{"formula": "gaseous Cu(hfac)2(OH2)", "case": "hfac: hexafluoroacetylacetonato", "xc": "PBE0-D3(BJ)", "minimum Cu-O distance from the central atom to a ligand [angstrom]": 1.925, "longest Cu-O bond length, centre to ligand [angstrom]": 2.363, "q(Cu) of the central atom, IAO [e]": 1.32, "central-atom Cu charge from Bader charge analysis [e]": 1.31}